DFT results

compound	space group	system	theory	remark	maximum zone-center phonon frequency (no LO-TO splitting) [1/cm]
Li4PbSe2I2	P4/mmm	-	MACE-MPA-0 (machine-learned potential)	without LO-TO splitting	428
1T-TiSe2	P-3m1	-	DFT (LDA)	without LO-TO splitting	315
ordered Cd0.5Zn0.5S	P3m1	-	DFT-PBEsol	without LO-TO splitting	335
Y4Bi3Sb	Pm-3m	+4.5% shear strain between [110] and [001]	DFT-PBE	without LO-TO splitting	151
nickel silicide Ni3Si	Pm-3m	-	GFN1-xTB (tight binding)	without LO-TO splitting	159
indium gallium aluminum phosphide InGaAlP3	P3m1	-	DFT-PBEsol	without LO-TO splitting	435
HgSO4	F-43m	-	SevenNet-l3i5 (machine-learned potential)	without LO-TO splitting	1027
ordered MgS0.5Te0.5	P3m1	-	DFT (LDA)	doubtful; without LO-TO splitting	355